crystal; symmetry; system; theory; result
In4As3Sb; Amm2; -; DFT (PBEsol); formation energy -0.1 eV per atom
ZrTiPbO2; Cmcm; -; PBEsol+SOC; "density of states within about 0.2 eV of the Fermi level 0.655 states/eV per atom; largest spin moment on one atom 0.520 μB; largest orbital moment on one atom, in size 0.015 μB"
intermetallic RhCuAl; P-3m1; -; r2SCAN-L; formation energy -0.6 eV per atom
YZnSn2; P4/nmm; +1% biaxial strain in the (001) plane; rev-vdW-DF2; "density of states within about 0.2 eV of the Fermi level 0.437 states/eV per atom; energy relative to the unstrained cell 1.802 meV/atom; mean in-plane stress, positive in tension 1.264 GPa"